formula; symmetry; theory; remark; magnetic moment per atom [Bohr magnetons per atom]
KAu11Ga20; P4mm; r2SCAN+rVV10; -; 0.00
ordered Sb2Se2.5S0.5; R-3m; r2SCAN+rVV10; -; 0.00
Tl2ZnTe2; Ibam; DFT (r2SCAN); -; 0.00
Sr17LaCoTi6Ge2O36; I4mm; DFT (r2SCAN); -; 0.00
ferric antimonate; Pbcn; r2SCAN+U; -; 0.00
Sc20Zr7N26; R-3m; DFT (r2SCAN); -; 0.00
Rb7NbBi2Sb2; P21; r2SCANh; -; 0.00
Na2SrCu3Sb3; P63/mcm; r2SCAN+rVV10; -; 0.00
DyNiSn; Pnma; DFT (r2SCAN); 4f moments left out; 0.00
TlP; P212121; r2SCAN+rVV10; -; 0.00
LiBe; Fd-3m; DFT (r2SCAN); -; 0.00
Co3PtGa4; P4/mmm; DFT (r2SCAN); -; 0.04